SevenNet-l3i5 (machine-learned potential) gives Ge$_2$IrNi$_6$RuSi$_6$ (R3) a cell volume per atom of 12.5 A^3/atom.